{"formula": "BeP2", "sg": "C2/c", "case": "Ir substituting for P (site 1 of 5), 1 in 16", "xc": "HSE06 hybrid DFT", "substitution energy E_sub [eV]": 1.59}
{"formula": "InAl5As6", "sg": "C2", "case": "Cd substituting for In, 1 in 4", "xc": "r2SCAN meta-GGA", "remark": "doubtful", "substitution energy E_sub [eV]": 1.16}
{"formula": "Cu4Ba2GeSb3", "sg": "C222", "case": "As incorporated on the Sb sublattice (4-fold site), 1 in 9", "xc": "r2SCAN meta-GGA", "substitution energy E_sub [eV]": -0.11}
{"formula": "InPbCsCl6", "sg": "P312", "case": "Au incorporated on the Pb sublattice, 1 in 6", "xc": "r2SCAN meta-GGA", "remark": "doubtful: it includes the strain energy of another functional's geometry", "substitution energy E_sub [eV]": 3.33}
{"formula": "ordered ZnS0.2Te0.8", "sg": "Cm", "case": "Cl incorporated on the Te sublattice (site 2 of 2), 1 in 12", "xc": "r2SCAN meta-GGA", "remark": "doubtful", "substitution energy E_sub [eV]": 0.84}
{"formula": "MgNiP", "sg": "P63/mmc", "case": "As substituting for P, 1 in 8", "xc": "HSE06 hybrid DFT", "remark": "doubtful: it includes the strain energy of another functional's geometry", "substitution energy E_sub [eV]": 0.46}
{"formula": "orthorhombic silicon(IV) sulfide", "case": "Ir incorporated on the Si sublattice, 1 in 16", "xc": "r2SCAN+rVV10", "substitution energy E_sub [eV]": 3.54}
{"formula": "Bi2CuZr6", "sg": "P31m", "case": "As incorporated on the Bi sublattice, 1 in 6", "xc": "BEEF-vdW", "remark": "doubtful: it includes the strain energy of another functional's geometry", "substitution energy E_sub [eV]": -1.44}